First-principles data

near-interface Si dangling bond with three C back-bonds at Al₂O₃/4H-SiC(0001), 0.8 Å into the 4H-SiC from interface 1, the Si face, (0001), of 4H-SiC against Al2O3, total charge 0, reaction: Si• + HCl → Si-Cl + H by LC-ωPBE (remark: one path at one site in one model; the start was held apart, and is no minimum; the path dips below its end; not checked against measurements) => energy change of the reaction (products minus reactants) -0.87 eV
N DB with two Si back bonds and one Ga back bond near the Si₃N₄/Al₀.₂₅Ga₀.₇₅N interfaces on the polar faces, 1.4 Å into the amorphous Si3N4 from interface 1, the metal face, (0001), of Al0.25Ga0.75N against Si3N4, total charge 0, reaction: N-H → bare N + H on a nearby anion by HSE06 (remark: one path at one site in one model; not checked against measurements) => energy change of the reaction (products minus reactants) 0.98 eV
regular Si-O bond near the interface of Si₄O₅N₂ on Si(001), 1.4 Å into the amorphous Si4O5N2 from interface 1, total charge 0, reaction: among the atoms of Si-O + H2, a step that breaks H-H and forms Si-H and O-H by HSE06 (remark: one path at one site in one model; the products have a lower arrangement; not checked against measurements) => energy change of the reaction (products minus reactants) 1.55 eV
regular Ga-O bond near the interface of Al₂O₃-covered GaN(0001), 0.1 Å into the amorphous Al2O3 from interface 1, the Ga face, (0001), of GaN against Al2O3, total charge 0, reaction: among the atoms of Ga-O + HF, a step that breaks Ga-O, Al-F, O-H and Al-F and forms Ga-F, O-H, O-Al and O-Al by r²SCAN+rVV10 (remark: one path at one site in one model; not checked against measurements) => energy change of the reaction (products minus reactants) 1.34 eV
a Si dangling bond (backed by one Ge, one O and one Si) near the interface of SiO2 on Si0.5Ge0.5(001) strained to Si, 0.7 Å into the Si0.5Ge0.5 from interface 2, total charge 0, reaction: Si• + HF → Si-F + H by r2SCAN (remark: one path at one site in one model; the released atom ends up bonded, not free; an end point may not be fully relaxed; the path dips below its start; the path dips below its end; not checked against measurements) => energy change of the reaction (products minus reactants) -1.04 eV
vacant O site near the interface of SiO₂ on both polar faces of GaN, 1.1 Å into the amorphous SiO2 from interface 2, the N face, (000-1), of GaN against SiO2, total charge 0, reaction: Si-Si + HF → Si-F + H-Si by HISS (remark: one path at one site in one model; not checked against measurements) => energy change of the reaction (products minus reactants) 0.01 eV
a regular O atom near the interface of SiO2 on 4H-SiC(1-100), 2.0 Å into the amorphous SiO2 from interface 1, total charge +1, reaction: among the atoms of H in a bond of the channel, a step that breaks C-H and forms O-H by HISS (remark: one path at one site in one model; the products have a lower arrangement; not checked against measurements) => energy change of the reaction (products minus reactants) 0.23 eV
O vacancy close to the Al₀.₂₅Ga₀.₇₅N(0001)/Al₂O₃ interface, 1.1 Å into the amorphous Al2O3 from interface 1, the Ga face, (0001), of Al0.25Ga0.75N against Al2O3, total charge 0, reaction: the O vacancy + H2 → 2 H on its cations by r2SCAN (remark: one path at one site in one model; the start was held apart, and is no minimum; not checked against measurements) => energy change of the reaction (products minus reactants) -2.17 eV
near-interface Si dangling bond with two Si and one Ge back-bonds in the HfO₂/SiO₂/Si-strained Si₀.₇₅Ge₀.₂₅(001) stack, 0.4 Å into the Si0.75Ge0.25 from interface 1, the upper (001) face of Si0.75Ge0.25 against SiO2, total charge 0, reaction: Si-H + H2O → Si-OH + H2 by r²SCAN+rVV10 (remark: one path at one site in one model; the products have a lower arrangement; not checked against measurements) => energy change of the reaction (products minus reactants) 1.50 eV
Si(001)/SiO₂ interface, Si dangling bond (backed by three Si, a centre of the Pb family) near the interface, 0.9 Å into the Si from interface 1, total charge 0, reaction: Si-F + H2O → Si-OH + HF by r2SCAN (remark: one path at one site in one model; the reactants have a lower arrangement; the products have a lower arrangement; not checked against measurements) => energy change of the reaction (products minus reactants) 0.07 eV
arsenic dangling bond with two Ga and one In back-bond neighbors near the interface between Al₂O₃ and In₀.₅Ga₀.₅As(110), 1.0 Å into the In0.5Ga0.5As from interface 1, the upper (110) face of In0.5Ga0.5As against Al2O3, total charge 0, reaction: As• + H2O → As-OH + H by r²SCAN+rVV10 (remark: one path at one site in one model; the released atom ends up bonded, not free; an end point may not be fully relaxed; the path dips below its start; not checked against measurements) => energy change of the reaction (products minus reactants) 1.13 eV
Si dangling-bond defect of the Si_2O≡Si type near the interface of HfSiO₄ on Si(001), 0.7 Å into the Si from interface 1, the upper (001) face of Si against HfSiO4, total charge 0, reaction: Si• + H2O → Si-OH + H by HSE06 (remark: one path at one site in one model; the start was held apart, and is no minimum; the released atom ends up bonded, not free; the path dips below its start; not checked against measurements) => energy change of the reaction (products minus reactants) -0.69 eV
DB_As (back bonds to two Ga) near the interface between Al₂O₃ and (001)-oriented GaAs with As termination, 0.7 Å into the GaAs from interface 1, the upper As-terminated (001) face of GaAs against Al2O3, total charge 0, reaction: among the atoms of As-H + HF, a step that breaks As-H and F-H and forms As-As and H-H by r2SCAN (remark: one path at one site in one model; the start was held apart, and is no minimum; not checked against measurements) => energy change of the reaction (products minus reactants) -1.38 eV
a Ge dangling bond (backed by two Si and one Ge) near the interface of SiO2 on relaxed Si0.75Ge0.25(001), 0.9 Å into the Si0.75Ge0.25 from interface 1, total charge 0, reaction: Ge• + HCl → Ge-Cl + H by r²SCAN+rVV10 (remark: one path at one site in one model; the released atom ends up bonded, not free; an end point may not be fully relaxed; the path dips below its start; the path dips below its end; the products have a lower arrangement; not checked against measurements) => energy change of the reaction (products minus reactants) -0.24 eV